Computed values

At the r2SCAN+U level, TlEuI3 in #63 shows a Weiss constant θ of 0.86 K.
At the r2SCAN with HSE06 band edges level, La on Ba's site in Ba4Ta2O9 in P63/m (site 2b at 0 0 0, in the growth that favours it most) (remark: further charges may be stable) shows a midgap formation energy of -0.77 eV.
At the r2SCAN with HSE06 band edges level, a native niobium interstitial (Nb_i) in scheelite LuNbO4 (remark: further charges may be stable) shows a (+/0) thermodynamic transition level above the valence band edge of 4.22 eV, a (+/0) thermodynamic transition level below the conduction band edge of 1.13 eV, a (0/-) thermodynamic transition level above the valence band edge of 4.58 eV and a (0/-) thermodynamic transition level below the conduction band edge of 0.77 eV.
According to r2SCAN meta-GGA, MnNiPtIn in #216 (remark: elastically unstable) has an elastic stiffness C11 of 118 GPa, an elastic stiffness C12 of 171 GPa and an elastic stiffness C44 of 76.4 GPa.
At the r2SCAN + SOC level, Nb4AlC3 in P63/mmc (remark: The undoped crystal's own electrons and holes change the coefficient by 10 μV/K or more up to 10²¹ per cm³ at 300 K, up to 10²¹ at 600 K and up to 10²¹ at 900 K, and the second set's often at heavier doping and lower temperature too. Those values, of which some even have their sign reversed, hang on the overlap, and on giving electrons and holes the same relaxation time. r2SCAN can close a real gap. HSE06 gives these bands no gap) shows a σcc/τ at zero doping and T = 300 K of 85 ×10¹⁸ per Ω m s, a σcc/τ at zero doping and T = 600 K of 85 ×10¹⁸ per Ω m s and a σcc/τ at zero doping and T = 900 K of 86 ×10¹⁸ per Ω m s.
At the r2SCAN meta-GGA level, Co2Si on Si(110), with segregated C shows a specific interface energy γi of 0.87 J/m2.
According to r2SCAN meta-GGA, gold-197 Mössbauer spectra of Pd5AuAs in #123 has an Au quadrupole splitting of 0.58 mm/s, a main component Vzz of the EFG tensor at Au of 5.50 ×10²¹ V/m² and a gold electric field gradient (EFG) asymmetry parameter of 0.00.
According to r2SCAN shifted to the HSE06 gap, Li4CuOsO6 in #5 has an optical absorption coefficient for vertical transitions at a wavelength of 589 nm of 40 per μm.
At the r2SCAN meta-GGA level, Sc4CoCu2Zn in R-3m shows a mean spins by Hirshfeld partitioning (Co) of 1.22 μB.
At the r2SCAN + SOC level, LaFe2Al9 in #191 shows an orbital magnetic moment of lanthanum with spins along c of -0.009 Bohr magnetons, an orbital magnetic moment of iron with spins along c of 0.017 Bohr magnetons, a m_orb(La) for M ∥ a of -0.007 Bohr magnetons and a m_orb(Fe) for M ∥ a of 0.028 Bohr magnetons.
At the r2SCAN meta-GGA level, LaIr in #63 shows a main component Vzz of the EFG tensor at Ir of 18.7 ×10²¹ V/m² and an iridium electric field gradient (EFG) asymmetry parameter of 0.17.
At the r2SCAN+rVV10 with HSE06 band edges level, manganese incorporated on the palladium sublattice (Mn_Pd) in PdSe2O5 in #15 shows a (+/0) thermodynamic transition level above the valence band edge of 1.31 eV and a (+/0) thermodynamic transition level below the conduction band edge of 1.55 eV.
At the r2SCAN meta-GGA level, Ba4MgIn3 in #123 shows a main component Vzz of the EFG tensor at Ba of 1.93 ×10²¹ V/m², a barium electric field gradient (EFG) asymmetry parameter of 0.84, a magnitude of the Ba quadrupole coupling constant of 11.0 MHz, a highest Ba NQR frequency of 6.12 MHz, a main component Vzz of the EFG tensor at Mg of 0.05 ×10²¹ V/m² and a magnesium electric field gradient (EFG) asymmetry parameter of 0.00.
At the r2SCAN+rVV10 level, HgGa2I2 in #166 shows a main component Vzz of the EFG tensor at Hg of 18.5 ×10²¹ V/m², a mercury electric field gradient (EFG) asymmetry parameter of 0.00, a magnitude of the Hg quadrupole coupling constant of 173 MHz and a highest Hg NQR frequency of 86.6 MHz.
According to HSE06 + SOC, free holes in alpha-KB3H8 has a Seebeck coefficient at 600 K and a carrier concentration of 1e+18 cm⁻³ of 824 uV/K, a Seebeck coefficient at 600 K and a carrier concentration of 1e+19 cm⁻³ of 626 uV/K, a Seebeck coefficient at 600 K and a carrier concentration of 1e+20 cm⁻³ of 428 uV/K and a Seebeck coefficient at 600 K and a carrier concentration of 1e+21 cm⁻³ of 231 uV/K.
At the r2SCAN+rVV10 with HSE06 band edges level, cubic indium arsenide (100) deposited on orthorhombic perovskite barium titanate (100) (remark: this method missed its lab check) shows a CBM of InAs relative to BaTiO3 of -0.17 eV.
At the r2SCAN with HSE06 band edges level, an oxygen-site vacancy (V_O) in monoclinic AlNbO4 (4i Wyckoff site with reduced coordinates (0.14, 0, 0.03)) shows a classical hole capture barrier from the configuration coordinate diagram (initial charge +1) of 1.04 eV.
According to r2SCAN+rVV10, gold-197 Mössbauer spectra of Ba6Pt2Au in #162 has an Au quadrupole splitting of -0.15 mm/s, a main component Vzz of the EFG tensor at Au of -1.44 ×10²¹ V/m² and a gold electric field gradient (EFG) asymmetry parameter of 0.00.
At the r2SCAN + SOC level, MnReF6 in R-3 shows an orbital magnetic moment of rhenium with spins along c of -0.193 Bohr magnetons.
According to r2SCAN + SOC, MnNi2Rh in #119 has an orbital magnetic moment of manganese with spins along c of 0.016 Bohr magnetons and a m_orb(Mn) for M ∥ a of 0.022 Bohr magnetons.
At the r2SCAN+rVV10 shifted to the HSE06 gap level, SnNS in P21/c shows an optical absorption coefficient for vertical transitions at a wavelength of 589 nm of 6.4 per μm.
According to r2SCAN meta-GGA, MnAu6Zn12 in #148 has a main component Vzz of the EFG tensor at Au of 14.8 ×10²¹ V/m² and a gold electric field gradient (EFG) asymmetry parameter of 0.54.
According to r2SCAN meta-GGA, AgAuO2 in #14 has a main component Vzz of the EFG tensor at Au of 14.4 ×10²¹ V/m², a gold electric field gradient (EFG) asymmetry parameter of 0.20, a magnitude of the Au quadrupole coupling constant of 191 MHz and a highest Au NQR frequency of 96.0 MHz.
According to r2SCAN + SOC, FeCo2B in Pnma has a magnetocrystalline anisotropy constant of 0.95 MJ/m³, an anisotropy energy E_ani of 0.075 meV per magnetic atom, a μ₀H_a of 1.4 T, a magnetic hardness parameter of 0.64 and an upper limit of the energy product of 581 kJ/m³.
At the r2SCAN meta-GGA level, Sc6IrSe2 in #189 shows a main component Vzz of the EFG tensor at Ir of 30.4 ×10²¹ V/m², an iridium electric field gradient (EFG) asymmetry parameter of 0.00, a magnitude of the Ir quadrupole coupling constant of 599 MHz and a highest Ir NQR frequency of 300 MHz.
According to r2SCAN+rVV10 with HSE06 band edges, cubic indium antimonide (100) deposited on trigonal lanthanum oxide (0001) (remark: this method missed its lab check) has a CBM of InSb relative to La2O3 of -2.40 eV.
At the r2SCAN+rVV10 with HSE06 band edges level, orthorhombic yttrium fluoride (010) deposited on cubic carbon(110) shows a VBM of YF3 relative to C of -4.21 eV and a CBM of YF3 relative to C of 0.79 eV.
According to r2SCAN meta-GGA, GdY2Mg3HgAl2 in #38 has a main component Vzz of the EFG tensor at Hg of -9.17 ×10²¹ V/m², a mercury electric field gradient (EFG) asymmetry parameter of 0.03, a magnitude of the Hg quadrupole coupling constant of 85.8 MHz and a highest Hg NQR frequency of 42.9 MHz.
At the r2SCAN + SOC level, Pt2CoAl in #139 shows an orbital magnetic moment of platinum with spins along c of 0.032 Bohr magnetons, an orbital magnetic moment of aluminum with spins along c of -0.005 Bohr magnetons, a m_orb(Co) for M ∥ a of 0.065 Bohr magnetons and a m_orb(Al) for M ∥ a of -0.004 Bohr magnetons.
At the r2SCAN+rVV10 level, Cu2Au2Se7 in #2 shows a magnitude of the Au quadrupole coupling constant of 303 MHz and a highest Au NQR frequency of 153 MHz.
At the r2SCAN meta-GGA level, TiPd4Pt in #12 shows a main component Vzz of the EFG tensor at Pt of 17.8 ×10²¹ V/m² and a platinum electric field gradient (EFG) asymmetry parameter of 0.29.
At the r2SCAN + SOC level, free holes in W3MoS8 in #187 (remark: The undoped crystal's own electrons and holes change the coefficient by 10 μV/K or more up to 10¹⁸ per cm³ at 900 K, and the second set's often at heavier doping and lower temperature too. Those values hang on the gap, and on giving electrons and holes the same relaxation time. r2SCAN usually makes a gap too narrow. HSE06 gives these bands a gap of 1.29 eV) shows a Seebeck coefficient at room temperature and a carrier concentration of 1e+19 cm⁻³ of 247 uV/K and a Seebeck coefficient at room temperature and a carrier concentration of 1e+21 cm⁻³ of 40 uV/K.